First-principles data

phonons at Γ and the response to a field (r²SCAN+rVV10) run on Hg4As3P5 (P1), temperature: 600, bands: hse06, carriers: holes, doping: 19 finished: DC dielectric constant specified in the AMSET settings = 17.3, polar phonon effective energy ħω_eff = 10 meV